Computed values

compound	symmetry	system	functional	result
Cu3AuS2	R32	+4.5% uniaxial strain along [0001], other dimensions held	r2SCAN meta-GGA	nearest-neighbor distance averaged over all atoms 2.191 Å; distance from sulfur to the closest atom in its first coordination shell 2.165 Å; longest S bond length in the first coordination shell 2.320 Å
Hg2ZnS3	Cc	-	HSE06 hybrid DFT	calculated lowest direct bandgap 1.191 eV; median ħω of optical transitions 5.609 eV
methyl cyanide	P21/c	under 6 GPa pressure	vdW-DF2	mh* (harmonic average over directions) 3.387 m0
Ru2Ge3	R-3c	+1% biaxial strain in the (10-10) plane, other dimensions held	DFT (PBEsol)	elastic strain energy 3.546 meV per atom; average of the two in-plane principal stresses (tension taken as positive) 3.551 GPa
Pt16BiP	C2/m	-	PET-OMat-S (machine-learned potential)	mean atomic volume 16.2 Å³/atom
Ni2CoMgB	P4/mmm	-	HSE06 hybrid DFT	calculated band gap Eg 0.00 eV
VBr3	-	sheet, on the lattice of VCl3	r2SCAN meta-GGA	net magnetic moment μ 0.50 μ_B/atom
FeMn3Nb4	Pmmm	(010) biaxial strain, ε∥ = +1.6%, ε⊥ = 0	r2SCAN meta-GGA	D(E) averaged from about 0.2 eV below to about 0.2 eV above EF 0.532 states/eV per atom; DOS spin polarization near EF 42.39 %; highest spin moment of any atom 1.769 μ_B